Formula & Space group & System & Functional & Remark & Result \\
\hline
YZnPS & R$\bar{3}$m & sheet, 2-layer & HISS & - & calculated lowest direct band-gap energy E$_{dir}$ 2.365 eV; directional harmonic mean hole mass ⟨1/m$_{h}$*⟩⁻¹ 0.234 mₑ \\
PtCu$_{4}$ & I4/m & (001) surface, t$_{film}$ = 7.4 Å & GGA-PBEsol & - & surface energy σ 1.90 J m-2 \\
ordered W$_{0.25}$Mo$_{0.75}$ & P2/m & neutral point defect Va$_{\mathrm{W}}$, 32 atoms per supercell & GGA-PBEsol & - & density of electronic states g(E) within roughly 0.4 eV on either side of the Fermi level 0.601 states/eV per atom \\
ScNi$_{6}$Si$_{6}$ & P$\bar{3}$1m & - & DFT-LDA & - & density of electronic states g(E) within roughly 0.4 eV on either side of the Fermi level 0.531 states/eV per atom \\
Al$_{2}$V$_{2}$O$_{7}$ & C2/c & - & r2SCAN+D3(BJ)-ATM & doubtful & CBM effective mass 4.13 mₑ \\
Bi2SbGaTe6 & Pm & - & r2SCAN+rVV10 & - & lattice parameter a 7.426 Å; b-axis lattice constant 4.242 Å; unit cell dimension c 10.58 Å; calculated density 6.998 g/cm3; mean nearest-neighbour distance 2.932 Å; β angle of the conventional unit cell 101.8 degrees \\
Sr6IrRh & Amm2 & neutral Sr vacancy (site 3 of 4), 24-atom cell & GGA-PBEsol & - & density of electronic states g(E) within roughly 0.4 eV on either side of the Fermi level 0.597 states/eV per atom \\
Ti3MoCo2SiGe2 & Pm & - & SevenNet-0 (machine-learned potential) & - & mean atomic volume 14.3 Å³/atom \\